DFT-PBE predicts that Cs2CoNiCl6 in #164 has a calculated electronic band gap of 0.56 eV.
PET-MAD-S 1.6 (machine-learned potential) predicts that AgLiCl2(10-10) surface in #166 (film thickness 5.4 Å) has a specific surface energy of 0.30 J/m².
DFT-PBE gives neutral Li in an interstitial position (Li_{i}) in rock-salt BaS (periodic cell with 32 atoms) (remark: doubtful) a total spin moment per cell of 0.240 μ_B and a maximum local spin moment of 0.002 μ_B.
PBE+D3(BJ) predicts that the (100) surface of rutile GeO2 in P42/mnm (6.7 Å film) has an IP of 8.44 eV.
DFT-PBEsol gives the (11-20) surface of TlGaPAs in R3m (4.1 Å film) a mean NN distance of 2.398 Å, an extent of the slab's atomic coordinates along the surface normal of 2.662 Å and a shortest interatomic contact of 2.317 Å.
DFT-PBE predicts that Pb replacing In (PbIn) (next to 3 As and 1 P) in In2Al2PAs3 in #6 (Pb doping level: 25%) has a calculated largest spacing between adjacent energy levels near the Fermi level of 0.233 eV and a calculated E_LUMO − E_HOMO of 0.000 eV.
DFT-HSE06 predicts that MgS2(11-20) surface in #166 (film thickness 21.9 Å) has a calculated electronic band gap of 2.13 eV.
DFT-PBE predicts that a neutral Al vacancy (next to 1 As and 3 Sb) in Al2AsSb in R3m (28-atom cell, from the pure elements) (remark: doubtful) has an E_form of 2.26 eV.
DFT-PBEsol predicts that W replacing Ta (WTa) in TaNb2C3 in #10 (1-in-4 replacement) has an a-axis length of 5.437 Å, a unit-cell edge length b of 3.137 Å, a length of lattice vector c of 7.684 Å, a mean dopant–neighbour distance over the 6 closest atoms of 2.201 Å and a ΔV/V (per-atom volumes) of -0.622 %.
DFT (LDA) predicts that ordered AlP0.8As0.2(100) surface in #82 (film thickness 4.4 Å) has an electron affinity of 4.62 eV.
DFT-PBEsol gives In3P2Sb(010) surface in #44 (film thickness 12.9 Å) a mean NN distance of 2.579 Å, an extent of the slab's atomic coordinates along the surface normal of 11.27 Å and a shortest interatomic contact of 2.535 Å.
DFT-PBEsol predicts that ordered Zr0.5Ti0.5O2(001) surface in #13 (film thickness 7.6 Å) has an electron affinity of 3.74 eV.
DFT (LDA) predicts that layered hexagonal AlN(0001) surface (film thickness 18.8 Å) has a calculated electronic band gap of 3.15 eV. Measurements on bulk AlN (hexagonal, P63mc) find a band gap of 6.0 eV.
vdW-DF predicts that Al2NP(11-20) surface in #160 (film thickness 7.0 Å) (remark: doubtful: it includes the strain energy of another functional's geometry) has a specific surface energy of 0.61 J/m².
DFT-PBEsol gives IrAl3 in #221 a mean atomic volume of 14.2 Å³ per atom.
PBEsol+D3 predicts that α-quartz SiO2(0001) surface in #154 (film thickness 7.3 Å) (remark: doubtful: it includes the strain energy of another functional's geometry) has a specific surface energy of 2.41 J/m². Experiment gives SiO2 (quartz, P3121) a mean surface energy of 0.78 J/m² (powder).